r2SCAN+D3(BJ) predicts that In at the Hg position in monoclinic Ag2GeHgS3Se (space group Cm) (1-in-4 replacement) (remark: doubtful) has a substitutional energy of -0.43 eV. HSE predicts that a two-dimensional structure of orthorhombic GeSnTe2 (space group Pmc21) (number of layers: 2) (remark: doubtful: the cells may differ in a second way, such as a distortion that only some of them made, so their differences needn't come from the stated change) has a VBM depth below vacuum of 3.93 eV. PET-OMat-S (machine-learned potential) predicts that tetragonal Al4LaY5 (space group P4/mmm) has a ΔEf of -0.34 eV atom⁻¹. HSE predicts that a neutral vacancy on the Al sublattice (site 1 of 3) in monoclinic Ag2Al7CaSr2 (space group C2/m) (relative to the pure elements, supercell of 36 atoms) (remark: doubtful: it includes the strain energy of another functional's geometry) has a ΔEf of 1.49 eV. BEEF-vdW predicts that triclinic Ag2BeS3SnTe (space group P1) has a ΔEf of -0.40 eV atom⁻¹. TASK predicts that the trigonal CsTeTl(11-20) surface (space group P3m1) (thickness t = 14.9 Å) has a CBM depth below vacuum of 0.75 eV. r²SCAN gives orthorhombic NiPt3V6 (space group Amm2) (remark: doubtful: a label or description may not fit the structure that was computed) a formation energy referenced to the I4/mmm phases of V3Ni2 and V3Pt2 of -2.266 meV/atom. HISS predicts that a (110) film of Sr2V2O7 (about 12 Å thick (on the ordered crystal's own axes), with Se for the outermost O) has a theoretical Eg (direct) of 3.583 eV. r²SCAN gives the pyrite-type platinic oxide(0 0 1) surface (thickness t = 12.3 Å) a nearest-neighbor distance averaged over all atoms of 1.978 angstrom, a slab thickness between the outermost nuclei of 11.57 angstrom and a minimum nearest-neighbour distance of 1.884 angstrom. r²SCAN gives C substituting for N in Sc2AlN (space group P63/mmc) (25% C) a length of lattice vector a of 3.227 angstrom, a unit-cell edge length c of 14.62 angstrom, an average distance from the impurity site to the 6 nearest atoms of 2.243 angstrom and a volumetric strain based on volume per atom of 2.200 %. HISS predicts that the tetragonal As5BGa2In2(1 0 0) surface (space group I-4m2) (thickness t = 4.0 Å) has a theoretical Eg of 1.47 eV. GGA-PBEsol gives the monoclinic Au2Ba8P(1 1 0) surface (space group C2/m) (thickness t = 15.9 Å) a surface formation energy of 0.41 J/m2. HSE gives the trigonal CoH6K2Mg(11-20) surface (space group P-3m1) (thickness t = 11.5 Å) a density of electronic states g(E) within roughly 0.2 eV on either side of the Fermi level of 0.252 states/eV per atom. LDA gives Mg7InSn2 (space group I4/mmm) a theoretical Eg of 0.00 eV. r²SCAN gives Se substituting for Ti in tetragonal PbTiO3 (space group P4mm) (1 in 8) a length of lattice vector a of 3.883 angstrom, a unit-cell edge length c of 4.508 angstrom, an average distance from the impurity site to the 5 nearest atoms of 2.035 angstrom and a volumetric strain based on volume per atom of 2.612 %. optB86b-vdW gives a neutral N-on-C antisite defect (next to 6 Ti) in trigonal C2HfNTi2 (space group P3m1) (cell size N_atoms = 54) a density of electronic states g(E) within roughly 0.4 eV on either side of the Fermi level of 0.242 states/eV per atom. GGA-PBEsol gives a thin (110)-oriented layer of B4CO4 (thickness t ≈ 12 Å (ordered-cell indices)) a CBM depth below vacuum of 2.99 eV. MACE-MPA-0 (machine-learned potential) gives the (110) surface of CoNiZnGe (space group F-43m) (4.0 Å film) a surface formation energy of 1.07 J/m2. r²SCAN predicts that TiMo2NbC4 (space group C2/m) has a minimum nearest-neighbour distance of 2.127 angstrom. r²SCAN predicts that HfMoN2 (space group P312) has a density of electronic states g(E) within roughly 0.4 eV on either side of the Fermi level of 0.319 states/eV per atom. vdW-DF-cx predicts that a neutral vacancy on the S sublattice in hexagonal AuC2SV4 (space group P-6m2) (cell size N_atoms = 32) has a density of electronic states g(E) within roughly 0.4 eV on either side of the Fermi level of 0.669 states/eV per atom. OFR2 gives Ag at the Pt position in hexagonal PdPtSn (space group P-62m) (1-in-9 replacement) a density of electronic states g(E) within roughly 0.4 eV on either side of the Fermi level of 0.251 states/eV per atom. r²SCAN gives monoclinic scandium monogermanide (space group P21/m) a density of electronic states g(E) within roughly 0.4 eV on either side of the Fermi level of 0.473 states/eV per atom, a Voigt–Reuss–Hill shear modulus of 64.04 GPa, a polycrystalline Young's modulus (Hill) of 157.5 GPa, an isotropic Poisson ratio (VRH) of 0.230, a longitudinal wave speed cL in a polycrystal of 5.970 km/s and a transverse wave speed cT in a polycrystalline solid of 3.536 km/s. HSE predicts that Zn substituting for In in InSn (space group Pmmn) (25% Zn) has a density of electronic states g(E) within roughly 0.4 eV on either side of the Fermi level of 0.435 states/eV per atom.